PBEsol predicts that Mg₂Cd₃Te₅ (space group Imm2, No. 44) has a formation energy of -0.56 eV/atom.

r2SCAN+rVV10 gives AlTa₃B₈ (space group P6/mmm, No. 191) (remark: doubtful: it includes the strain energy of another functional's geometry) a formation energy of -0.52 eV/atom.

LDA predicts that RbIO₃ (space group Pmn2₁, No. 31) (remark: doubtful: it includes the strain energy of another functional's geometry) has a formation energy of -1.14 eV/atom.

WC predicts that LaIrC2 (space group Cmcm) (remark: doubtful: it includes the strain energy of another functional's geometry) has a formation energy of -0.34 eV/atom.

r2SCAN gives FeLaBa₂O₆ (space group Fm-3m, No. 225) (remark: not the ground state) a formation energy of -2.66 eV/atom.

SCAN+rVV10 predicts that InHgCuTe₃ (space group Cm, No. 8) (remark: doubtful: it includes the strain energy of another functional's geometry) has a formation energy of -0.23 eV/atom.

r2SCAN gives KSbTe2 (space group R-3m) a formation energy of -0.62 eV/atom.

r2SCAN-L gives Al₂PtBa (space group R-3m, No. 166) a formation energy of -0.77 eV/atom.

r2SCAN gives Cu₃Sb (space group I4/mmm, No. 139) a formation energy of 0.14 eV/atom. Experiment gives Cu3Sb (phase not stated) a formation enthalpy of -0.0271 eV/atom (298 K).

PBEsol predicts that YCdRbBr₃Cl₃ (space group P1, No. 1) has a formation energy of -1.79 eV/atom.

HSE06 gives CdMg₄O₅ (space group C2/m, No. 12) (remark: doubtful: it includes the strain energy of another functional's geometry) a formation energy of -2.43 eV/atom.

MS-B86bl gives Ni2CuIn (space group Fm-3m) a formation energy of -0.04 eV/atom.

HSE06 gives Al₂NbTi (space group Pmn2₁, No. 31) a formation energy of -0.40 eV/atom.

r2SCAN-L predicts that GaCo₂Sr₂Ge (space group P4mm, No. 99) (remark: doubtful: it relaxed to a cell whose proportions differ from the given one's by over 8%) has a formation energy of -0.30 eV/atom.

LDA gives TiNiSi (space group F-43m) a formation energy of -0.85 eV/atom.

r2SCAN predicts that InHgSe (space group P-6m2, No. 187) has a formation energy of -0.36 eV/atom.